| formula | case | functional | remark | result |
|---|---|---|---|---|
| hydroxylated (001) face of monoclinic-phase HfO<sub>2</sub> bearing 7.6 bridging OH groups per square nanometer | Cl atom (bonded to Hf; one of 2 alike) of intact adsorbed HfCl4, surface concentration Γ = 0.95 nm⁻² | PBEsol ΔSCF on r²SCAN+rVV10 geometries | not checked against measurements; partly dissociated, with a bond stretched by over 18% | core-level Cl 2p3/2 binding-energy shift (relative to Cl bonded to Hf in gaseous HfCl4) -3.10 eV |
| clean surface of Al<sub>2</sub>O<sub>3</sub> in the amorphous phase | Cl atom (bonded to Zr, and to Al of the surface; one of 2 alike) of intact adsorbed ZrCl4, surface concentration Γ = 0.90 nm⁻² | HSE06 ΔSCF on r²SCAN+rVV10 geometries | not checked against measurements; one small patch, and a learned potential made the glass; at best metastable, as a reacted form is lower | core-level Cl 2p3/2 binding-energy shift (relative to Cl bonded to Zr in gaseous ZrCl4) -0.63 eV |